Simulation summary

r2SCAN + SOC run on Ge3As2Se6 in R-3m, free holes (remark: The undoped crystal's own electrons and holes change the coefficient by 10 μV/K or more up to 10¹⁹ per cm³ at 600 K and up to 10²⁰ at 900 K, and the second set's often at heavier doping and lower temperature too. Those values hang on the gap, and on giving electrons and holes the same relaxation time. r2SCAN usually makes a gap too narrow. HSE06 gives these bands a gap of 0.54 eV) finished: Seebeck coefficient at 300 K (doping 1e+18 per cm³) = 471 μV/K, Seebeck coefficient at 300 K (doping 1e+19 per cm³) = 275 μV/K, Seebeck coefficient at 300 K (doping 1e+20 per cm³) = 89 μV/K, Seebeck coefficient at 300 K (doping 1e+21 per cm³) = 54 μV/K
r2SCAN + SOC run on CaCdSn in P-62m, free holes (remark: The undoped crystal's own electrons and holes change the coefficient by 10 μV/K or more up to 10²⁰ per cm³ at 300 K, up to 10²⁰ at 600 K and up to 10²⁰ at 900 K, and the second set's often at heavier doping and lower temperature too. Those values, of which some even have their sign reversed, hang on the overlap, and on giving electrons and holes the same relaxation time. r2SCAN can close a real gap. HSE06 gives these bands no gap) finished: Seebeck coefficient at 300 K (doping 1e+18 per cm³) = -69 μV/K, Seebeck coefficient at 300 K (doping 1e+19 per cm³) = -68 μV/K, Seebeck coefficient at 300 K (doping 1e+20 per cm³) = -60 μV/K, Seebeck coefficient at 300 K (doping 1e+21 per cm³) = 20 μV/K
HSE06 + SOC run on La3TaO7 in P-1, free holes (remark: The holes are so heavy that they may hop rather than move in bands, which the calculation assumes) finished: Seebeck coefficient at 300 K (doping 1e+18 per cm³) = 757 μV/K, Seebeck coefficient at 300 K (doping 1e+19 per cm³) = 559 μV/K, Seebeck coefficient at 300 K (doping 1e+20 per cm³) = 362 μV/K, Seebeck coefficient at 300 K (doping 1e+21 per cm³) = 174 μV/K
HSE06 + SOC run on rhombohedral WS2, n-type carriers finished: Seebeck coefficient at 300 K (doping 1e+18 per cm³) = -513 μV/K, Seebeck coefficient at 300 K (doping 1e+19 per cm³) = -318 μV/K, Seebeck coefficient at 300 K (doping 1e+20 per cm³) = -152 μV/K, Seebeck coefficient at 300 K (doping 1e+21 per cm³) = -64 μV/K
r2SCAN + SOC run on SbSeI in Pnma, electrons finished: Seebeck coefficient at 300 K (doping 1e+18 per cm³) = -506 μV/K, Seebeck coefficient at 300 K (doping 1e+19 per cm³) = -310 μV/K, Seebeck coefficient at 300 K (doping 1e+20 per cm³) = -132 μV/K, Seebeck coefficient at 300 K (doping 1e+21 per cm³) = -19 μV/K
HSE06 + SOC run on laurionite-type Pb(OH)Br, n-type carriers finished: Seebeck coefficient at 300 K (doping 1e+18 per cm³) = -580 μV/K, Seebeck coefficient at 300 K (doping 1e+19 per cm³) = -383 μV/K, Seebeck coefficient at 300 K (doping 1e+20 per cm³) = -194 μV/K, Seebeck coefficient at 300 K (doping 1e+21 per cm³) = -56 μV/K
r2SCAN + SOC run on YTa3N6 in P2_1/m, free holes (remark: The undoped crystal's own electrons and holes change the coefficient by 10 μV/K or more up to 10¹⁹ per cm³ at 900 K, and the second set's often at heavier doping and lower temperature too. Those values hang on the gap, and on giving electrons and holes the same relaxation time. r2SCAN usually makes a gap too narrow. HSE06 gives these bands a gap of 1.29 eV) finished: Seebeck coefficient at 300 K (doping 1e+18 per cm³) = 517 μV/K, Seebeck coefficient at 300 K (doping 1e+19 per cm³) = 325 μV/K, Seebeck coefficient at 300 K (doping 1e+20 per cm³) = 159 μV/K, Seebeck coefficient at 300 K (doping 1e+21 per cm³) = 53 μV/K
HSE06 + SOC run on Sn(SCN)F in Pnma, free holes finished: Seebeck coefficient at 300 K (doping 1e+18 per cm³) = 561 μV/K, Seebeck coefficient at 300 K (doping 1e+19 per cm³) = 366 μV/K, Seebeck coefficient at 300 K (doping 1e+20 per cm³) = 193 μV/K, Seebeck coefficient at 300 K (doping 1e+21 per cm³) = 69 μV/K
r2SCAN + SOC run on K3NaCr2O8 in P-3m1, n-type carriers (remark: The electrons are so heavy that they may hop rather than move in bands, which the calculation assumes) finished: Seebeck coefficient at 300 K (doping 1e+18 per cm³) = -768 μV/K, Seebeck coefficient at 300 K (doping 1e+19 per cm³) = -569 μV/K, Seebeck coefficient at 300 K (doping 1e+20 per cm³) = -371 μV/K, Seebeck coefficient at 300 K (doping 1e+21 per cm³) = -173 μV/K
r2SCAN + SOC run on Rb2O2 in Immm, free holes finished: Seebeck coefficient at 300 K (doping 1e+18 per cm³) = 629 μV/K, Seebeck coefficient at 300 K (doping 1e+19 per cm³) = 431 μV/K, Seebeck coefficient at 300 K (doping 1e+20 per cm³) = 239 μV/K, Seebeck coefficient at 300 K (doping 1e+21 per cm³) = 85 μV/K
r2SCAN + SOC run on Sr2Zr7O16 in R-3, free holes finished: Seebeck coefficient at 300 K (doping 1e+18 per cm³) = 657 μV/K, Seebeck coefficient at 300 K (doping 1e+19 per cm³) = 459 μV/K, Seebeck coefficient at 300 K (doping 1e+20 per cm³) = 261 μV/K, Seebeck coefficient at 300 K (doping 1e+21 per cm³) = 76 μV/K
r2SCAN + SOC run on HgAs2O6 in P-31m, free holes finished: Seebeck coefficient at 300 K (doping 1e+18 per cm³) = 745 μV/K, Seebeck coefficient at 300 K (doping 1e+19 per cm³) = 546 μV/K, Seebeck coefficient at 300 K (doping 1e+20 per cm³) = 348 μV/K, Seebeck coefficient at 300 K (doping 1e+21 per cm³) = 154 μV/K